DFT results

Q: What does r2SCAN on HSE06 geometries give for Ga on Mg's site in MgO (Fm-3m) (charge 0, spin 1/2, about Oh symmetry, nucleus: Mg with 6 O at 2.10 to 2.11 Å, 5.16 Å from the atom with the most spin, mean of 24 alike) (remark: this charge is never the stable one)?
A: The quadrupole coupling eQVzz/h of ²⁵Mg is 0.17 MHz and the net spin on the atom (in its Voronoi cell) is 0.001 electrons.